Computed values

Within GGA-PBEsol, vacancy-compensated Y-doped Hf$_{0.25}$Zr$_{0.75}$O$_{2}$ (monoclinic, P21/c) with 6.25% Y on cation sites and 1.56% vacancies on O sites (stress-free, one quasi-random Zr23Hf7Y2O63 cell) (remark: not checked against measurements) is found to have a mean electronic dielectric constant of 5.11.
Al,H-codoped polar orthorhombic HfO$_{2}$ (Pca2₁) with Al on 3.12% of cation sites and H on 1.56% of anion sites (stress-free, one quasi-random Hf31AlO63H cell) was studied in r²SCAN (remark: not checked against measurements), where its mean electronic dielectric constant equals 4.69.
Within HSE, polar orthorhombic (Pca21) HfO$_{2}$ with La on 6.25% of the cation sites and V on 6.25% of the cation sites (stress-free, one quasi-random Hf28La2V2O64 cell) (remark: not checked against measurements) is found to have a mean electronic dielectric constant of 4.50.
polar orthorhombic (Pca21) Hf0.5Zr0.5O2 with La on 6.25% of the cation sites, Y on 6.25% of the cation sites and compensating vacancies on 3.12% of the O sites (stress-free, one quasi-random Hf14Zr14La2Y2O62 cell) was studied in r2SCAN+rVV10 (remark: not checked against measurements), where its mean electronic dielectric constant equals 4.76.
Within GGA-PBEsol, monoclinic (P21/c) ZrO2 with Ca on 6.25% of the cation sites and Nb on 12.5% of the cation sites (stress-free, one quasi-random Zr26Nb4Ca2O64 cell) (remark: not checked against measurements) is found to have a mean electronic dielectric constant of 5.42.
monoclinic (P21/c) ZrO2 with Mg on 6.25% of the cation sites and Ta on 12.5% of the cation sites (stress-free, one quasi-random Zr26Ta4Mg2O64 cell) was studied in LDA (remark: not checked against measurements), where its mean electronic dielectric constant equals 5.30.
Within r²SCAN, P42/nmc tetragonal Hf$_{0.5}$Zr$_{0.5}$O$_{2}$, Na on 6.25% of cation sites, compensating O vacancies on 4.69% of O sites (stress-free, one quasi-random Hf15Zr15Na2O61 cell) (remark: not checked against measurements; the tetragonal cell is distorted, and is tetragonal only on average; the atoms moved further after the cell was relaxed, which leaves some stress) is found to have a mean electronic dielectric constant of 4.71.
monoclinic Hf$_{0.5}$Zr$_{0.5}$O$_{2}$, space group P21/c, with Al on 12.5% and Mo on 6.25% of cation sites (stress-free, one quasi-random Hf13Zr13Al4Mo2O64 cell) was studied in GGA-PBEsol (remark: not checked against measurements), where its mean electronic dielectric constant equals 5.20.
Within r²SCAN, polar Pca2₁ HfO$_{2}$ containing Tb on 18.8% of cation sites together with compensating O-site vacancies on 4.69% of O sites (stress-free, one quasi-random Hf26Tb6O61 cell) (remark: not checked against measurements; the polar phase is strongly distorted) is found to have a mean electronic dielectric constant of 4.55.
Within r²SCAN, monoclinic ZrO$_{2}$, space group P21/c, with Mg on 6.25% and Mo on 6.25% of cation sites (stress-free, one quasi-random Zr28Mg2Mo2O64 cell) (remark: not checked against measurements) is found to have a mean electronic dielectric constant of 5.00.
polar orthorhombic (Pca21) HfO2 with Ho on 18.8% of the cation sites and compensating vacancies on 4.69% of the O sites (stress-free, one quasi-random Hf26Ho6O61 cell) was studied in r2SCAN+rVV10 (remark: not checked against measurements; the polar phase is strongly distorted), where its mean electronic dielectric constant equals 4.57.
Within r2SCAN+rVV10, m-ZrO$_{2}$ (space group P21/c) with substitutional Y at 6.25% of cation sites and H at 3.12% of anion sites (stress-free, one quasi-random Zr30Y2O62H2 cell) (remark: not checked against measurements) is found to have a mean electronic dielectric constant of 4.82.
Within HSE, polar orthorhombic (Pca21) ZrO$_{2}$ with Zn on 6.25% of the cation sites and Mo on 6.25% of the cation sites (stress-free, one quasi-random Zr28Zn2Mo2O64 cell) (remark: not checked against measurements) is found to have a mean electronic dielectric constant of 4.76.
Within r2SCAN+rVV10, polar orthorhombic (Pca21) Hf$_{0.5}$Zr$_{0.5}$O$_{2}$ with Si on 3.12% of the cation sites and Ce on 3.12% of the cation sites (stress-free, one quasi-random Hf15Zr15SiCeO64 cell) (remark: not checked against measurements) is found to have a mean electronic dielectric constant of 4.94.
Within r2SCAN+rVV10, polar orthorhombic (Pca21) ZrO$_{2}$ with Ba on 3.12% of the cation sites and W on 3.12% of the cation sites (stress-free, one quasi-random Zr30BaWO64 cell) (remark: not checked against measurements) is found to have a mean electronic dielectric constant of 5.10.
polar orthorhombic (Pca21) ZrO2 with La on 6.25% of the cation sites and Cl on 3.12% of the anion sites (stress-free, one quasi-random Zr30La2O62Cl2 cell) was studied in r2SCAN+rVV10 (remark: not checked against measurements), where its mean electronic dielectric constant equals 5.08.
P42/nmc tetragonal ZrO$_{2}$, Pr on 12.5% of cation sites, compensating O vacancies on 3.12% of O sites (stress-free, one quasi-random Zr28Pr4O62 cell) was studied in LDA (remark: not checked against measurements), where its mean electronic dielectric constant equals 5.45.
monoclinic Hf$_{0.5}$Zr$_{0.5}$O$_{2}$, space group P21/c, with Ba on 6.25% and W on 6.25% of cation sites (stress-free, one quasi-random Hf14Zr14Ba2W2O64 cell) was studied in HSE (remark: not checked against measurements), where its mean electronic dielectric constant equals 4.40.
Within GGA-PBEsol, tetragonal (P42/nmc) HfO2 with Y on 3.12% of the cation sites and H on 1.56% of the anion sites (stress-free, one quasi-random Hf31YO63H cell) (remark: not checked against measurements) is found to have a mean electronic dielectric constant of 5.17.
Within HSE, monoclinic (P21/c) Hf$_{0.5}$Zr$_{0.5}$O$_{2}$ with N on 3.12% of the anion sites and F on 3.12% of the anion sites (stress-free, one quasi-random Hf16Zr16O60N2F2 cell) (remark: not checked against measurements) is found to have a mean electronic dielectric constant of 4.42.
P42/nmc tetragonal HfO$_{2}$, Li on 6.25% of cation sites, compensating O vacancies on 4.69% of O sites (stress-free, one quasi-random Hf30Li2O61 cell) was studied in LDA (remark: not checked against measurements; the tetragonal cell is distorted, and is tetragonal only on average), where its mean electronic dielectric constant equals 4.97.
t-phase Hf$_{0.5}$Zr$_{0.5}$O$_{2}$ (space group P42/nmc) with 3.12 cation% Ga and 3.12 cation% P (stress-free, one quasi-random Hf15Zr15GaPO64 cell) was studied in HSE (remark: not checked against measurements; the tetragonal cell is distorted, and is tetragonal only on average), where its mean electronic dielectric constant equals 4.50.
Within HSE, ZrO$_{2}$:N,Cl in the polar Pca21 orthorhombic phase, 1.56% N and 1.56% Cl anion-site substitution (stress-free, Zr32O62NCl cell) (remark: not checked against measurements) is found to have a mean electronic dielectric constant of 4.76.
polar orthorhombic (Pca21) HfO$_{2}$ with Mg on 3.12% of the cation sites and W on 3.12% of the cation sites (stress-free, one quasi-random Hf30MgWO64 cell) was studied in r2SCAN+rVV10 (remark: not checked against measurements), where its mean electronic dielectric constant equals 4.78.